{"formula": "AsBr₂I₃Sn₄", "sg": "C2/m", "xc": "r²SCAN", "volume [A^3/atom]": 37}